Simulation summary

| compound | space group | system | theory | remark | result |
|---|---|---|---|---|---|
| orthorhombic InPd8Sn2 | Immm, orthorhombic | - | r2SCAN+D3(BJ)-ATM | - | heat of formation -0.51 eV atom⁻¹ |
| orthorhombic CdCsLaTe3 | Cmcm, orthorhombic | neutral La vacancy, 36-atom cell, from the pure elements | DFT-PBEsol | - | formation energy 6.50 eV |
| trigonal As2Li3Y | P-3m1, trigonal | - | PET-MAD-S 1.6 (machine-learned potential) | - | C44 45.33 GPa; VRH Poisson's ratio 0.189; speed of sound (longitudinal, polycrystalline) 5.269 km s⁻¹; v_t (polycrystal) 3.263 km s⁻¹; Debye temperature (elastic) 412.8 K |
| Ni2Sn3 | R-3c | (0001) surface, 10.9 Å film | DFT (LDA) | - | work function Φ 4.25 eV |
| ErAg2In | Fm-3m | (110) surface, 4.9 Å film | DFT-PBEsol | - | net magnetic moment μ 0.60 Bohr magnetons per atom |
| Mo2SSe2Te | - | Br replacing S in a sheet, 25% Br | r2SCAN+D3(BJ)-ATM | - | total spin moment per cell 1 μ_B; maximum site-projected spin moment 0.569 μ_B |
| Co6HfZr2Si6 | Fmmm | - | DFT (LDA) | doubtful: it includes the strain energy of another functional's geometry | heat of formation -0.90 eV atom⁻¹ |
| CaLa5 | P4/mmm | (110) surface, 7.7 Å film | hybrid DFT (HSE06) | - | work function Φ 2.81 eV |